Q: What does PBEsol give for tetragonal AgMo3 intermetallic (P4/mmm)?
A: The formation energy per atom is 0.42 eV per atom.